Calculated properties

r2SCAN+rVV10 run on non-polar Pbcn phase of HfO2 with 6.25% of the cations replaced by Ba and 6.25% by Mo, relaxed lattice parameters and positions (zero stress), one Hf28Ba2Mo2O64 SQS, no configurational averaging finished: CN_eff(Ba) = 6.9, mean bond length around Ba = 2.545 Å, CN_eff(Hf) = 5.7, mean bond length around Hf = 2.086 Å, CN_eff(Mo) = 5.1, mean bond length around Mo = 1.885 Å